Computed values

r2SCAN + Boltzmann transport run on hcp Ru(0001) with a thin melt-quenched Al2O3 overlayer, areal atomic density of layer 49 nm⁻², 2 samples averaged, 101 Å² periodic surface cell (remark: this method missed its lab check; a learned potential made the layer) finished: diffuseness 1 - p of electron scattering (share of drift momentum lost, 0 if specular) = 0.489, added resistivity times thickness per surface of a thick film = 3.50 μΩ cm nm
LAK on r2SCAN geometries run on InGaZnO4 (amorphous, quench rate = 3 K/ps), Zn atom (bonded to 4 O; 2.56 Å from the defect) at interstitial H (charge -1; as a hydroxyl; nearest metals In at 2.5 Å, Zn at 2.6 Å, In at 2.6 Å, Ga at 2.8 Å and Zn at 2.8 Å) (remark: such values missed their lab check; a learned potential made the glass; it may ionize in a larger cell; metals trap two of the electrons, and in HSE06 such forms are almost never as stable as charge +1) finished: quadrupole coupling C_Q of ⁶⁷Zn = -13.1 MHz
rev-vdW-DF2 run on decomposition of N2H4* to NH2NH* + H* over Mo(110) in the presence of coadsorbed cyclopentadienyl (Cp) at 2.3 nm⁻², lateral cell area: 1.75 nm² (remark: this method missed its lab check on clean surfaces' barriers; the barrier may be too high, as the path starts above the reactants' lowest state) finished: activation barrier from the adsorbed reactant = 0.57 eV, reverse activation barrier from the separately adsorbed products = 2.01 eV
r2SCAN+rVV10 run on Si(100)-(2×1), with one OH and one H on each dimer, and every OH on the same side of the row, reaction O-H* + InMe3 → O-InMe2* + CH4 (first ligand exchange), 1.18 nm² cell finished: length of the new In-O bond in the product = 2.10 Å
HSE06 run on alpha-Al2O3 [R-3c], Sb on Al's site, charge -1, spin 1/2, about C3 symmetry, nucleus: O with 4 Al at 1.88 to 2.00 Å, 2.93 Å from the atom with the most spin, mean of 3 alike finished: isotropic ¹⁷O hyperfine coupling a = -42.0 MHz, axial ¹⁷O hyperfine coupling b (A∥ = a + 2b) = -4.92 MHz, quadrupole coupling eQVzz/h of ¹⁷O = 2.32 MHz, field-gradient asymmetry η = 0.38, net spin on the atom (in its Voronoi cell) = 0.051 electrons, net s spin on the atom (in its PAW sphere) = 0.004 electrons
HSE06-D3(BJ)//r2SCAN+rVV10 run on amorphous HfO2 surface with an OH density of 6.7 nm⁻², reaction HfCl4 → HfCl3* + Cl* at a full inhibitor layer of iodoethane (bound by EtI → C2H5* + I*; 1.7 per nm²), less one molecule per cell,, slab cell with a surface area of 1.19 nm² (remark: not checked against measurements; one patch of a glass that a learned potential made) finished: transition-state energy (relative to the separated reactants) = -1.45 eV, activation barrier (from the adsorbed state) = 1.27 eV, shift of the transition-state energy by the inhibitor (inhibited less uninhibited surface, each at its best site) = 0.92 eV, reaction energy (from the separated reactants to the adsorbed products) = -1.57 eV
r2SCAN+rVV10 run on Si0.5Ge0.5(100)-(2×1), with one H on each dimer atom, after adsorbing 0.8 O per nm², reaction H2O(g) → O(surface) + H2(g), 1.23 nm² cell (remark: this method missed its lab check on metals; a rebuilt layer, which a real surface needn't reach; one random arrangement of the alloy) finished: mean reaction energy (from zero up to this coverage) = -1.14 eV
LDA run on rutile cell of 8 TiO2 formula units in which silicon replaces 1 of the titanium atoms, (110)-oriented film, pseudomorphic on RuO2, P1 symmetry, axes of the ideal rutile cell with a ≤ b (remark: not checked against measurements; for one orientation of the dopants; undoped rutile TiO2 comes out much too soft; includes local shifts around the defects) finished: mean polar displacement of Ti along a = 0.009 Å, mean polar displacement of Ti along b = 0.007 Å, mean polar displacement of Ti along c = 0.066 Å